DFT results

- orthorhombic RaAg2SiSe4 (No. 23), (100) surface, 10.3 Å film: PET-MAD-S 1.6+D3(BJ) (machine-learned potential) (remark: doubtful) surface energy σ 0.47 J/m2
- tetragonal YCoAl5 (No. 123), iron-on-cobalt substitution (Fe_Co), 25% Fe: DFT (PBEsol) DOS within ~0.4 eV of E_F 0.327 states/eV per atom
- monoclinic Co2Pt2Ni5 (No. 12): DFT (PBEsol) magnetic moment 0.85 μ_B/atom
- Zr2PdNi2, (100)-oriented slab, about 10 Å thick (on the ordered crystal's own axes), with Cu for the outermost Ni: HSE06 hybrid DFT DOS within ~0.2 eV of E_F 0.526 states/eV per atom
- tetragonal NpCuPO (No. 129), neutral oxygen vacancy (V_O), 32-atom cell: r2SCAN meta-GGA DOS within ~0.4 eV of E_F 0.361 states/eV per atom, spin polarisation in the vicinity of the Fermi level 83.90 %, net spin magnetization integrated over the cell 26.19 Bohr magnetons, largest local spin magnetic moment μ_spin 3.364 Bohr magnetons
- rhombohedral rubidium hydrogen sulfide (RbHS) (No. 160), neutral rubidium vacancy (V_Rb), 36-atom cell: HSE06 hybrid DFT largest local spin magnetic moment μ_spin 0.032 Bohr magnetons
- YNi2Ge, (10-10) film, about 10 Å thick (on the ordered crystal's own axes): DFT (PBEsol) work function Φ 3.50 eV
- tetragonal PtNi5 (No. 123): r²SCAN+rVV10 DOS within ~0.2 eV of E_F 1.287 states/eV per atom, spin polarisation in the vicinity of the Fermi level -75.08 %, largest local spin magnetic moment μ_spin 0.816 Bohr magnetons
- orthorhombic Sc2InN (No. 63), (001) surface, 4.5 Å film: HSE06 hybrid DFT work function Φ 3.12 eV
- monoclinic RhSi2 (No. 12), cobalt-on-rhodium substitution (Co_Rh) (site 2 of 2), 1 in 12: HSE06 hybrid DFT energy of substitution 1.21 eV
- tetragonal Sc4Ru3Co (No. 139), (100) surface, 4.4 Å film: r2SCAN meta-GGA average nearest-neighbor distance 2.576 Å, separation of the film's two opposite outermost atomic planes 2.585 Å, separation of the closest pair of atoms 2.536 Å
- YbPdCu4 (F-43m): r2SCAN meta-GGA (remark: doubtful) DOS within ~0.4 eV of E_F 2.220 states/eV per atom
- o-LuFeO3, (100) surface, 11.0 Å film: r2SCAN meta-GGA electron affinity χ 4.46 eV
- monoclinic potassium tetrafluoromanganate(III) (KMnF4) (No. 14), (010) surface, 3.8 Å film: PBEsol+U ionization potential (IP) 7.23 eV
- trigonal SrPt2B (No. 153), phosphorus-on-boron substitution (P_B), 1 in 9: r2SCAN meta-GGA unit-cell parameter a 5.691 Å, c lattice constant 7.590 Å, average distance from the impurity site to the 4 nearest atoms 2.313 Å, change in cell volume per atom 1.589 %
- trigonal CrCdO6I (No. 149), (11-20) surface, 10.2 Å film: DFT (PBEsol) (remark: not the ground state) work function Φ 5.62 eV
- orthorhombic In2TiO3 (No. 62), (100) surface, 6.0 Å film: vdW-DF-cx ionization potential (IP) 4.34 eV
- tetragonal MnNi2Cu (No. 139): r2SCAN meta-GGA softest optical mode frequency at q = 0 (negative if unstable) 198.5 1/cm
- TiTaNbRh (P4mm), Au substituting for Rh, 12.5% Au: optB86b-vdW DOS within ~0.4 eV of E_F 0.839 states/eV per atom
- hexagonal ScNi2Al3 (No. 194), copper-on-nickel substitution (Cu_Ni), 1 in 16: DFT-LDA DOS within ~0.4 eV of E_F 0.444 states/eV per atom
- hexagonal LaPd2Ga (No. 194), (10-10) surface, 3.8 Å film: HSE06 hybrid DFT (remark: doubtful: it includes the strain energy of another functional's geometry) surface energy σ 1.37 J/m2
- ferroelectric α-potassium tetrabromozincate (No. 4), neutral bromine vacancy (V_Br) (site 4 of 4), 28-atom cell: DD-RSH-CAM (remark: doubtful) calculated width of the largest electronic gap close to E_F 3.051 eV
- MoCoGe, (001) film, about 14 Å thick (on the ordered crystal's own axes): HISS work function Φ 4.53 eV
- hexagonal TaCo3 (No. 194), (0001) surface, 10.3 Å film: EAM (force field) surface energy σ 2.04 J/m2
- Sc6IrTe2 (P31m), Co substituting for Ir, 1 in 6: HSE06 hybrid DFT (remark: doubtful: it includes the strain energy of another functional's geometry) energy of substitution 2.41 eV
- Ba2Pd6SnSb (C2/m), neutral Ba vacancy, 30-atom cell, from the pure elements: MACE-MPA-0 (machine-learned potential) formation energy E_f 3.61 eV
- Hf3Ge2 (P4/mbm), Ta substituting for Hf (6-fold site), 16.7% Ta: MS0 DOS within ~0.4 eV of E_F 0.562 states/eV per atom
- tetragonal Nb3Ir4Zn (No. 123), gallium-on-zinc substitution (Ga_Zn), 1 in 4: r²SCAN+SOC DOS within ~0.4 eV of E_F 0.753 states/eV per atom
- monoclinic PtTe5 (No. 10): SevenNet-l3i5 (machine-learned potential) G_H 12.66 GPa, Hill-averaged Young's modulus 32.20 GPa, ν_H 0.272, aggregate compressional wave velocity V_P 2.282 km s⁻¹, shear sound speed (polycrystalline) 1.278 km s⁻¹, Debye temperature (elastic) 136.7 K
- rhombohedral ScInSe2 (No. 166), (11-20) surface, 3.9 Å film: r2SCAN meta-GGA ionization potential (IP) 5.65 eV
- WCr (Imma): PBEsol+DMFT largest long-lived d-shell local moment in the paramagnetic state 0.141 Bohr magnetons, max. instantaneous d moment 1.876 Bohr magnetons, quasiparticle mass enhancement 1.166
- monoclinic Zr4TaS10 (No. 12), 2D sheet, 1 layer: r²SCAN+D3(BJ) formation energy -1.65 eV/atom